First-principles data

At the DFT (PBEsol) level, PrB₆ (praseodymium hexaboride) (#221) shows a total magnetic moment per atom of 0.3 μB/atom.